Calculated properties

[r2SCAN+rVV10 + harmonic transition-state theory on rescaled rev-vdW-DF2 geometries and vibrations] outward diffusion of B at the Si/Ti-terminated Ti5Si3(0001) surface, 2.1 B atoms/nm², from its most stable site up to 2.15 Å deep to that on the surface (remark: not checked against measurements; the slab may have a lower magnetic state): decimal logarithm of the rate constant k in reciprocal seconds at 200 °C = -13.6, decimal logarithm of the rate constant k in reciprocal seconds at 300 °C = -9.0, decimal logarithm of the rate constant k in reciprocal seconds at 400 °C = -5.7